Calculated properties

PBE0-1/3 predicts that CuF6Si (space group P-1, #2) has a maximum atom-resolved spin moment of 0.889 Bohr magnetons.
PET-OMat-S (machine-learned potential) gives BaCaMn4As4 (space group Pm) (remark: not the ground state) a K0 of 44 GPa.